Simulation summary

Formula  System  Method  Length of the shortest bond between central Mg and ligand N [angstrom]  Largest Mg–N separation between centre and ligand [angstrom]  θ_N-Mg-N [°]
gaseous Mg(NH2)(NEtMe)⁻  doublet, anion of: amido(ethylmethylamido)magnesium  ωB97X-D3(BJ)  1.958  1.984  127
gaseous Mg(NMe2)2⁺  doublet, cation of: bis(dimethylamido)magnesium  ωB97X-D3(BJ)  1.852  2.060  180